Computed values

Task: estimate the r2SCAN result for paired Fe-on-Y and Y-on-Fe antisites in filled skutterudite YFe4P12 (charge: 0).
Answer: formation energy of a pair of neighbouring anti-site defects 6.64 eV

Q: What does r2SCAN+rVV10 give for the (112) surface of Ba4P2O (I4/mmm) (ending in half a plane of O over P, from the bulk band edges)?
A: The ionization potential (IP) is 3.17 eV.

Task: estimate the r2SCAN+rVV10 result for a self-trapped hole (STH) in ordered In0.5Al0.5Sb (R3m) (remark: no self-trapped carrier was found).
Answer: self-trapping energy 0.00 eV

Q: What does r2SCAN with HSE06 band edges give for O_N in Sr5Mo2N7 (P-1) (site 2i at 0.47 0.35 0.42) (remark: further charges may be stable)?
A: The number of unpaired spins in charge state +1 is 0.00 and the number of unpaired spins in charge state 0 is 1.

Task: estimate the r2SCAN result for the (100) surface of CaRhIn (Pnma) (ending in Ca over In).
Answer: surface relaxation Δz of the outer Ca atoms (relative to the slab center, outward positive) -0.19 Å

Task: estimate the r2SCAN result for the (10-11) facet of Sm2Co5Ga2 (R-3m) (outermost layer Co, subsurface Sm).
Answer: E_vac − EF 3.11 eV

Q: What does PBE0 give for Y_Zr-La_Zr in monoclinic zirconium(IV) oxide?
A: The binding energy ((La_Zr-Y_Zr)⁰ from La_Zr⁰ + Y_Zr⁰, positive means attraction) is 0.83 eV and the binding energy ((La_Zr-Y_Zr)²⁻ from La_Zr⁻ + Y_Zr⁻, positive means attraction) is -0.12 eV.

Q: What does r2SCAN give for the (111) facet of G-phase Zr6Co7Al16 (outermost layer 3 Zr, subsurface 3 Al and, on the other side, outermost layer 3 Al, subsurface Co4Al2)?
A: The averaged surface energy E_surf is 2.00 J m-2 and the directionally averaged mean tensile surface stress f is 2.0 N/m.